Calculated properties

## unmodified ZrO2(-111) in the monoclinic phase, ordered monolayer of the alcohol C8H18O (R-OH → RO* + H*, R = octyl, H* on a surface anion), coverage 4.51 molecules nm⁻², 2 per surface cell
r²SCAN+rVV10 on rev-vdW-DF2 geometries results
remark: this kind of calculation missed its lab check; such changes were mostly too negative; protons moved, so the layer isn't quite the equation's product
work function shift ΔΦ on coating (vacuum-level step, excluding band bending): -1.49 eV

## clean nickel (111) surface, ordered monolayer of the phosphonic acid C7H9O3P (R-PO(OH)2 → RPO3H* + ½ H2, R = benzyl), coverage 3.85 molecules nm⁻², 2 per surface cell
rev-vdW-DF2 results
remark: this kind of calculation missed its lab check; such changes were mostly too negative
ΔWF upon coating: -1.81 eV

## clean silver (111) surface, ordered monolayer of the carboxylic acid C7H5F9O2 (R-COOH → RCOO* + ½ H2, R = 1H,1H,2H,2H-perfluorohexyl), coverage 3.47 molecules nm⁻², 1 per surface cell
optB88-vdW on rev-vdW-DF2 geometries results
remark: this kind of calculation missed its lab check; such changes were mostly too negative; noisy by about 0.05 eV
ΔWF upon coating: 1.45 eV

## bare W(110), ordered monolayer of the carboxylic acid C12H24O2 (R-COOH → RCOO* + ½ H2, R = undecyl), 4.04 molecules per nm², 2 per cell
r²SCAN+rVV10 on rev-vdW-DF2 geometries results
remark: this kind of calculation missed its lab check; such changes were mostly too negative; a carboxylate has bent over, and binds through its carbon too
ΔWF upon coating: -1.66 eV

## bare rutile GeO2(110), ordered monolayer of the amine C8H19N (R-NH2 → RNH2*, R = octyl), 3.74 molecules per nm², 2 per cell
optB88-vdW on rev-vdW-DF2 geometries results
remark: this kind of calculation missed its lab check; sensitive to the slab's thickness; such changes were mostly too negative
work function shift ΔΦ on coating (vacuum-level step, excluding band bending): -3.24 eV

## bare tetragonal SrTiO3(001), TiO2-ended, ordered monolayer of the alcohol C4H10O (R-OH → RO* + H*, R = butyl, H* on a surface anion), coverage 3.3 molecules nm⁻², 1 per surface cell
BEEF-vdW on rev-vdW-DF2 geometries results
remark: this kind of calculation missed its lab check; such changes were mostly too negative
work function shift ΔΦ on coating (vacuum-level step, excluding band bending): -0.64 eV

## bare rutile TiO2(110), ordered monolayer of the phosphonic acid C7H9O3P (R-PO(OH)2 → RPO3H* + H*, R = benzyl, H* on a surface anion), 3.49 molecules per nm², 2 per cell
optB88-vdW on rev-vdW-DF2 geometries results
remark: this kind of calculation missed its lab check; sensitive to the slab's thickness; such changes were mostly too negative; protons moved, so the layer isn't quite the equation's product
work function shift ΔΦ on coating (vacuum-level step, excluding band bending): -1.50 eV

## clean molybdenum (110) surface, ordered monolayer of the phosphonic acid C7H9O3P (R-PO(OH)2 → RPO3H* + ½ H2, R = benzyl), coverage 4.77 molecules nm⁻², 2 per surface cell
optB88-vdW on rev-vdW-DF2 geometries results
remark: this kind of calculation missed its lab check; such changes were mostly too negative; noisy by about 0.05 eV
ΔWF upon coating: -2.31 eV

## Si(110), with one H on each top Si atom, ordered monolayer of the alkyne C8H6 (Si-H* + R-C≡CH → Si-CH=CHR*, R = phenyl), 3.19 molecules per nm², 2 per cell
r²SCAN+rVV10 on rev-vdW-DF2 geometries results
remark: this kind of calculation missed its lab check; such changes were mostly too negative
work function shift ΔΦ on coating (vacuum-level step, excluding band bending): -0.68 eV

## clean tantalum (110) surface, ordered monolayer of the alcohol C8H18O (R-OH → RO* + ½ H2, R = octyl), coverage 5.21 molecules nm⁻², 2 per surface cell
r²SCAN+rVV10 on rev-vdW-DF2 geometries results
remark: this kind of calculation missed its lab check; such changes were mostly too negative
ΔWF upon coating: -2.81 eV

## clean iridium (111) surface, ordered monolayer of the phosphonic acid C18H39O3P (R-PO(OH)2 → RPO3* + H2, R = octadecyl), coverage 4.49 molecules nm⁻², 2 per surface cell
optB88-vdW on rev-vdW-DF2 geometries results
remark: this kind of calculation missed its lab check; such changes were mostly too negative; noisy by about 0.05 eV
ΔWF upon coating: -1.75 eV

## bare β-Mo2N(001), ordered monolayer of the amine C18H39N (R-NH2 → RNH2*, R = octadecyl), 5.54 molecules per nm², 1 per cell
BEEF-vdW on rev-vdW-DF2 geometries results
remark: this kind of calculation missed its lab check; r2SCAN+rVV10's magnetism here may be an artefact; such changes were mostly too negative; its size may be too small, as electrons can leak through the layer
ΔWF upon coating: -2.20 eV

## bare Al(111), ordered monolayer of the thiol C18H38S (R-SH → RS* + ½ H2, R = octadecyl), 4.15 molecules per nm², 2 per cell
rev-vdW-DF2 results
remark: this kind of calculation missed its lab check; such changes were mostly too negative; a thicker slab binds a little more weakly
ΔWF upon coating: -0.95 eV

## pristine (111) face of Cu2O, ordered monolayer of the carboxylic acid C12H25NO2 (R-COOH → RCOO* + H*, R = 11-aminoundecyl, H* on a surface anion), coverage 4.84 molecules nm⁻², 3 per surface cell
optB88-vdW on rev-vdW-DF2 geometries results
remark: this kind of calculation missed its lab check; such changes were mostly too negative; a non-stoichiometric surface may be more stable; not every molecule is bonded to the surface; protons moved, so the layer isn't quite the equation's product; includes a rearrangement of the surface
work function shift ΔΦ on coating (vacuum-level step, excluding band bending): -2.36 eV

## clean rhodium (111) surface, ordered monolayer of the carboxylic acid C7H5F9O2 (R-COOH → RCOO* + ½ H2, R = 1H,1H,2H,2H-perfluorohexyl), coverage 3.22 molecules nm⁻², 2 per surface cell
r²SCAN+rVV10 on rev-vdW-DF2 geometries results
remark: this kind of calculation missed its lab check; such changes were mostly too negative
ΔWF upon coating: 0.60 eV

## uncovered (10-10) surface of hexagonal wurtzite-type ZnO, ordered monolayer of the amine C4H11N (R-NH2 → RNH2*, R = butyl), coverage 2.98 molecules nm⁻², 1 per surface cell
r²SCAN+rVV10 on rev-vdW-DF2 geometries results
remark: this kind of calculation missed its lab check; such changes were mostly too negative
work function shift ΔΦ on coating (vacuum-level step, excluding band bending): -2.05 eV